{"formula": "LaPd2Te2", "sg": "Pnma", "case": "(210) surface", "xc": "learned potential, on a structure that it relaxed and DFT didn't", "hydrogen adsorption energy predicted by a machine-learning interatomic potential on a structure optimised by the potential rather than by DFT [eV]": 0.37}
{"formula": "CsCl-type CoHf", "case": "(110) slab, slab: large", "xc": "learned potential, on a structure that it relaxed and DFT didn't", "hydrogen adsorption energy predicted by a machine-learning interatomic potential on a structure optimised by the potential rather than by DFT [eV]": -0.86, "ML-potential ΔE_ads(CH3) on the ML-relaxed, not DFT-relaxed, structure [eV]": -0.12, "adsorption energy difference (H minus CH3) from a machine-learning interatomic potential at its own optimized geometry without DFT reoptimization [eV]": -0.74}
{"formula": "barium iridium oxide (BaIrO2)", "sg": "No. 63", "case": "(110) slab, slab: large", "xc": "learned potential, on a structure that it relaxed and DFT didn't", "hydrogen adsorption energy predicted by a machine-learning interatomic potential on a structure optimised by the potential rather than by DFT [eV]": -0.009, "ML-potential ΔE_ads(CO) on the ML-relaxed, not DFT-relaxed, structure [eV]": -1.41, "adsorption energy difference (H minus CO) from a machine-learning interatomic potential at its own optimized geometry without DFT reoptimization [eV]": 1.40}
{"formula": "copper aluminum oxide (Cu6AlO8)", "sg": "No. 71", "case": "(011) slab, slab: large", "xc": "learned potential, on a structure that it relaxed and DFT didn't", "hydrogen adsorption energy predicted by a machine-learning interatomic potential on a structure optimised by the potential rather than by DFT [eV]": -2.20, "ML-potential ΔE_ads(CH3) on the ML-relaxed, not DFT-relaxed, structure [eV]": -0.94, "adsorption energy difference (H minus CH3) from a machine-learning interatomic potential at its own optimized geometry without DFT reoptimization [eV]": -1.27}